DFT results

When [Zr(H3SiO4)(OH)3(H2O)2](aq) (distorted octahedral, singlet, ligand bound by 1 O, protonated at O ×3; ligand, in any protonation state: silicate) is calculated with B3LYP-D4/C-PCM with no outer waters, the bond distance R(Zr–O) to the ligand is 2.064 Å, the shortest zirconium–hydroxide bond length is 2.005 Å, the longest Zr–OH bond length is 2.043 Å, the minimum Zr–O(H2O) bond distance is 2.350 Å and the max. zirconium–water bond length r(Zr–O_w) is 2.381 Å.